Calculated properties

PBEsol+DMFT predicts that the hafnium titanium carbide Hf₄TiC₅ in I4/m has a largest persistent d-electron local moment in the paramagnet of 0.034 Bohr magnetons, a maximum instantaneous local moment of a d shell of 1.471 Bohr magnetons and a quasiparticle mass renormalisation of 1.010. PBEsol+DMFT predicts that a neutral Au vacancy defect (next to 4 Au, 6 Mn and 2 Pd) in Mn-Pd-Au compound Mn₂PdAu₃ in Cmmm (36-site supercell) has a largest persistent d-electron local moment in the paramagnet of 4.037 Bohr magnetons and a maximum instantaneous local moment of a d shell of 4.107 Bohr magnetons. PBEsol+DMFT gives a neutral Fe vacancy in GdFeSi in P4/nmm (24-atom cell) a largest persistent d-electron local moment in the paramagnet of 0.354 Bohr magnetons and a maximum instantaneous local moment of a d shell of 1.739 Bohr magnetons. PBEsol+DMFT predicts that the zirconium vanadium molybdenum nitride ZrVMo₂N₄ in P2/m has a largest persistent d-electron local moment in the paramagnet of 0.288 Bohr magnetons, a maximum instantaneous local moment of a d shell of 1.734 Bohr magnetons and a quasiparticle mass renormalisation of 1.253.